DFT results

At the LDA level, the (110) surface of HfZrC2 (space group P4/mmm) (6.9 Å film) shows a near-Fermi-level density of states (DOS, window half-width ≈ 0.2 eV) of 0.205 states/eV per atom.
At the LDA level, the (110) surface of TaNb3 (space group Fm-3m) (4.6 Å film) shows a near-Fermi-level density of states (DOS, window half-width ≈ 0.2 eV) of 1.334 states/eV per atom.
At the LDA level, a nanosheet of 3R-NbSe2 (4L) shows a near-Fermi-level density of states (DOS, window half-width ≈ 0.2 eV) of 0.886 states/eV per atom.
At the PBE level, the (110) surface of TiZrN2 (space group #123) (t_film = 11.1 Å) shows a near-Fermi-level density of states (DOS, window half-width ≈ 0.2 eV) of 0.423 states/eV per atom.